SiO2/Si3N4 interface, N dangling bond (backed by two Si) with added H (charge +1; spin moment 1 μB; 6.4 Å into the amorphous Si3N4 from the interface; nearest its centre are H at 0.5 Å, N at 0.5 Å and Si at 2.0 Å) in a stack by PBEsol on HSE06 geometries (remark: atoms' shifts narrowly missed their lab check; one small model of the interface) → initial-state shift in the 1s binding energy of one nitrogen atom caused by the defect centered 0.5 Å away 1.47 eV, defect-induced Si 2p BE shift without final-state effects (one atom 2.0 Å from the defect center, lower signed value of the 2 site types there) 0.73 eV, initial-state Si 2p core-electron binding energy shift (ΔCEBE) induced by the defect on one atom lying 2.0 Å from its centre, the higher in value of 2 classes at that radius 0.85 eV, defect-induced N 1s BE shift without final-state effects (one atom 2.4 Å from the defect center, lower signed value of the 2 site types there) 0.48 eV, initial-state N 1s core-electron binding energy shift (ΔCEBE) induced by the defect on one atom lying 2.4 Å from its centre, the higher in value of 2 classes at that radius 1.49 eV, initial-state shift in the 1s binding energy of one nitrogen atom caused by the defect centered 2.6 Å away 0.84 eV